{"formula": "adlayer of Cp on Si-terminated C54-TiSi2(111)", "case": "surface cell area 1.82 nm²", "xc": "rev-vdW-DF2", "remark": "lies above a mixture of thinner and denser layers in rev-vdW-DF2", "φ (coverage 2.8 nm⁻²) [eV]": 4.34, "mean net charge per adsorbate from Bader analysis, coverage 2.8 per nm² [e]": -0.58}
{"formula": "gaseous CH", "case": "name: methylidyne", "xc": "ωB97M-V//ωB97X-D3(BJ)", "energy of the optimised cation relative to the vertically ionised molecule [eV]": 0.00, "ΔE_relax (anion, neutral geometry → anion geometry) [eV]": 0.00}